Simulation summary

transition-state theory on optB88-vdW//r2SCAN+rVV10 (no better than guessing on published processes) run on clean TiN(100) versus amorphous SiO2 with a surface OH density of 4.1 per nm², initial uptake of MoO2Br2 after the inhibitor (dimethylamino)trimethylsilane (100 Pa; a full layer wherever it stays), 10 Pa precursor partial pressure (remark: r2SCAN+rVV10 missed its lab check on sticking probabilities; first steps on ideal surfaces, not a film's selectivity; one patch of a glass that a learned potential made; the slab has a lower form; this approach missed its lab check on selectivity) finished: log₁₀ of the uptake-rate ratio of TiN(100) to SiO2 at 250 °C = 13.2